PET-MAD-S 1.6 (machine-learned potential) gives MoW2Ru9 (space group P-3m1) (remark: without LO-TO splitting) a top optical phonon of 229 cm⁻¹.